With PBE, we obtain for WMo3O12 (Pm) (+4.5% biaxial strain in the (001) plane, other dimensions held) a CBM effective mass of 1.62 m_0.

With PBE, we obtain for Ga2Al2SiO8 (C2/m) ((001) plane strained biaxially by -0.8%) a CBM effective mass of 0.37 m_0.

Calculations on ZrSnS4 (Imma) with PBE yield a CBM effective mass of 0.21 m_0.

With PBEsol+D3, we obtain for CdHgMg2Se4 (Pmm2) a CBM effective mass of 0.09 m_0.

Calculations on Sr3Ti2SnO9 (P4/mmm) (-2.4% uniaxial strain parallel to [001]) with PBE yield a CBM effective mass of 0.62 m_0.

With PBE, we obtain for ordered Sc0.5In0.5N (P4/mmm) (+1.5% uniaxial strain parallel to [001]) a CBM effective mass of 0.09 m_0.

With PBEsol, we obtain for a 2D sheet of ordered W0.5Mo0.5Se2 (both in-plane lattice constants changed by +2%) a CBM effective mass of 0.38 m_0.

With r²SCAN, we obtain for GaBP2 (P-4m2) a CBM effective mass of 0.26 m_0.

With PBEsol, we obtain for SrAg2O2 (I41/amd) a CBM effective mass of 0.97 m_0.

Calculations on NaAlSi2O6 jadeite ((001) plane strained biaxially by -0.75%) with r²SCAN yield a CBM effective mass of 0.44 m_0.

Calculations on Pb4MgSe3Te2 (R3m) with PBE yield a CBM effective mass of 0.21 m_0.

With PBEsol, we obtain for SnGeTiSiO8 (I-4m2) (at 10 GPa) a CBM effective mass of 0.48 m_0.